Computed values

1. ZrO2 (Pca21): SCAN+rVV10 (remark: doubtful: it includes the strain energy of another functional's geometry) energy relative to the P21/c phase 11.46 meV per atom